Task: estimate the BEEF-vdW result for the neutral antimony vacancy (V_Sb) (5-fold site) in Ca2Rh4InSb3 [P-4m2, No. 115] (pure-element reservoirs, 30-atom supercell) (remark: doubtful: it includes the strain energy of another functional's geometry).
Answer: defect formation energy 2.7 eV

Q: What does DFT-PBEsol give for YFeB [P4/nmm, No. 129]?
A: The density of states within about 0.2 eV of the Fermi level is 0.983 states/eV per atom, the spin polarisation near the Fermi level is -22.46 % and the largest spin moment on one atom is 0.797 μB.